Computed values

[SevenNet-l3i5+D3(BJ) (machine-learned potential)] BeZn2F6 [C222] (remark: doubtful: the cell and its end members may not have kept one structure): mixing energy relative to BeF2 and ZnF2 in the P6222 structure = -1.940 meV/atom